Crystal; System; Functional; Remark; Result
hexagonal ZnO (P63mc) with P substituting for 6.25% of the Zn atoms (2.6×10²¹ cm⁻³); periodic array of neutral dopants, undoped r2SCAN lattice, site symmetry m, no SOC; LAK on r²SCAN geometries; the same calculation in HSE06 missed its lab check; "m*_opt ∥ c (undoped host, rigid bands, same n) 0.567 m_e; optical effective mass for E ⊥ c (pure host, rigid bands, equal electron count) 0.586 m_e"
P-4m2 GaAlAs2 doped with 1.4×10²¹ cm⁻³ Mg (12.5% of the Al sites); chemically ordered alloy, periodic neutral impurities, r2SCAN lattice of the undoped host, spin-orbit coupling neglected; HSE06 on r²SCAN geometries; this method missed its lab check; "conductivity effective mass along c for the undoped host with rigid bands at the same hole concentration 0.493 m_e; hole optical effective mass perpendicular to c from the rigid bands of the pristine host at equal carrier density 0.495 m_e"
S-doped InN (P63mc, 2.78% of N sites substituted, 8.9×10²⁰ cm⁻³); periodically repeated neutral dopants, lattice constants fixed at the undoped r2SCAN values, no SOC; LAK on r²SCAN geometries; the same calculation in HSE06 missed its lab check; "m*_opt ∥ c (undoped host, rigid bands, same n) 0.391 m_e; optical effective mass for E ⊥ c (pure host, rigid bands, equal electron count) 0.425 m_e"
HfS2 (P-3m1) with Cl replacing 1.04% of the S atoms, i.e. 3.1×10²⁰ Cl atoms per cm³; bulk layered structure, periodically repeated neutral impurities, r2SCAN+rVV10 lattice of the pure host, spin-orbit coupling not included; TASK on r²SCAN+rVV10 geometries; the same calculation in HSE06 missed its lab check; "m*_opt ∥ c (undoped host, rigid bands, same n) 2.86 m_e; optical effective mass for E ⊥ c (pure host, rigid bands, equal electron count) 0.492 m_e"
Zn2SnO4 (P4122) with Sb at 1.5×10²¹ cm⁻³ on 12.5% of Sn sites; periodically repeated neutral dopants, lattice constants fixed at the undoped r2SCAN values, no SOC; HSE06 on r²SCAN geometries; this method missed its lab check; "m*_opt ∥ c (undoped host, rigid bands, same n) 0.449 m_e; optical effective mass for E ⊥ c (pure host, rigid bands, equal electron count) 0.457 m_e"
InGaZnO4 (R3m) doped with germanium to 4.9×10²⁰ atoms/cm³ (4% of the zinc sites); ordered uncharged dopants in a crystal with separate gallium and zinc layers, r2SCAN-optimized lattice of the undoped material, spin-orbit effects ignored; TASK on r²SCAN geometries; the same calculation in HSE06 missed its lab check; "m*_opt ∥ c (undoped host, rigid bands, same n) 0.444 m_e; optical effective mass for E ⊥ c (pure host, rigid bands, equal electron count) 0.415 m_e"
2H-WSe2 (P63/mmc) with V on 4.17% of the W sites (6.7×10²⁰ cm⁻³); bulk layered crystal, periodic array of neutral dopants, at the undoped r2SCAN+rVV10 lattice, no spin-orbit coupling; LAK on r²SCAN+rVV10 geometries; the same calculation in HSE06 missed its lab check; "conductivity effective mass along c for the undoped host with rigid bands at the same hole concentration 1.14 m_e; hole optical effective mass perpendicular to c from the rigid bands of the pristine host at equal carrier density 0.730 m_e"
Ge-doped InN (P63mc, 1.39% of In sites substituted, 4.5×10²⁰ cm⁻³); periodically repeated neutral dopants, lattice constants fixed at the undoped r2SCAN values, no SOC; TASK on r²SCAN geometries; the same calculation in HSE06 missed its lab check; "m*_opt ∥ c (undoped host, rigid bands, same n) 0.288 m_e; optical effective mass for E ⊥ c (pure host, rigid bands, equal electron count) 0.318 m_e"
Se-doped InN (P63mc, 1.39% of N sites substituted, 4.5×10²⁰ cm⁻³); periodically repeated neutral dopants, lattice constants fixed at the undoped r2SCAN values, no SOC; LAK on r²SCAN geometries; the same calculation in HSE06 missed its lab check; "m*_opt ∥ c (undoped host, rigid bands, same n) 0.307 m_e; optical effective mass for E ⊥ c (pure host, rigid bands, equal electron count) 0.334 m_e"
hexagonal InN (P63mc) with Ge substituting for 6.25% of the In atoms (2.0×10²¹ cm⁻³); periodically repeated neutral dopants, lattice constants fixed at the undoped r2SCAN values, no SOC; LAK on r²SCAN geometries; the same calculation in HSE06 missed its lab check; "m*_opt ∥ c (undoped host, rigid bands, same n) 0.532 m_e; optical effective mass for E ⊥ c (pure host, rigid bands, equal electron count) 0.569 m_e"
rhombohedral InGaZnO4 (R3m) with Ge substituting for 11.1% of the Zn (1.4×10²¹ dopants per cm³); non-SOC calculation, crystal with distinct Ga and Zn layers, ordered array of charge-neutral dopants, local symmetry Cs, undoped lattice constants from r2SCAN; DFT-r2SCAN; the same calculation in HSE06 missed its lab check; "m*_opt ∥ c (undoped host, rigid bands, same n) 1.01 m_e; optical effective mass for E ⊥ c (pure host, rigid bands, equal electron count) 0.540 m_e"
2H-MoS2:Re (P63/mmc, [Re] = 5.8×10²⁰ cm⁻³, 3.12% of Mo sites); bulk layered structure, periodically repeated neutral impurities, r2SCAN+rVV10 lattice of the pure host, spin-orbit coupling not included; LAK on r²SCAN+rVV10 geometries; the same calculation in HSE06 missed its lab check; "m*_opt ∥ c (undoped host, rigid bands, same n) 1.07 m_e; optical effective mass for E ⊥ c (pure host, rigid bands, equal electron count) 0.615 m_e"
hexagonal GaN (P63mc) with Cl substituting for 2.78% of the N atoms (1.2×10²¹ cm⁻³); periodically repeated neutral dopants, lattice constants fixed at the undoped r2SCAN values, no SOC; TASK on r²SCAN geometries; the same calculation in HSE06 missed its lab check; "m*_opt ∥ c (undoped host, rigid bands, same n) 0.529 m_e; optical effective mass for E ⊥ c (pure host, rigid bands, equal electron count) 0.599 m_e"
In-doped wurtzite CdSe (P6₃mc) with In on 1.39% of the Cd sites (2.4×10²⁰ cm⁻³); ordered neutral dopants, r2SCAN+rVV10 lattice parameters of the pristine host, spin-orbit coupling neglected; LAK on r²SCAN geometries; the same calculation in HSE06 missed its lab check; "m*_opt ∥ c (undoped host, rigid bands, same n) 0.252 m_e; optical effective mass for E ⊥ c (pure host, rigid bands, equal electron count) 0.278 m_e"
anatase TiO2 (I41/amd) doped with Cl on 3.12% of the O sites (1.8×10²¹ cm⁻³); periodic array of neutral dopants, undoped r2SCAN lattice, site symmetry m, no SOC; TASK on r²SCAN geometries; the same calculation in HSE06 missed its lab check; "m*_opt ∥ c (undoped host, rigid bands, same n) 13.3 m_e; optical effective mass for E ⊥ c (pure host, rigid bands, equal electron count) 0.774 m_e"
2H-WSe2:Cl (P63/mmc, [Cl] = 6.7×10²⁰ cm⁻³, 2.08% of Se sites); bulk layered structure, periodically repeated neutral impurities, r2SCAN+rVV10 lattice of the pure host, spin-orbit coupling not included; LAK on r²SCAN+rVV10 geometries; the same calculation in HSE06 missed its lab check; "m*_opt ∥ c (undoped host, rigid bands, same n) 0.529 m_e; optical effective mass for E ⊥ c (pure host, rigid bands, equal electron count) 0.589 m_e"
α-phase Ga2O3 (space group R-3c) with 3.12% of the Ga atoms replaced by Sn (1.3×10²¹ cm⁻³); periodically repeated neutral dopants, lattice constants fixed at the undoped r2SCAN values, no SOC; HSE06 on r²SCAN geometries; this method missed its lab check; "m*_opt ∥ c (undoped host, rigid bands, same n) 0.439 m_e; optical effective mass for E ⊥ c (pure host, rigid bands, equal electron count) 0.414 m_e"
α-phase Ga2O3 (space group R-3c) with 6.25% of the Ga atoms replaced by Hf (2.6×10²¹ cm⁻³); periodically repeated neutral dopants, lattice constants fixed at the undoped r2SCAN values, no SOC; HSE06 on r²SCAN geometries; this method missed its lab check; "m*_opt ∥ c (undoped host, rigid bands, same n) 0.538 m_e; optical effective mass for E ⊥ c (pure host, rigid bands, equal electron count) 0.501 m_e"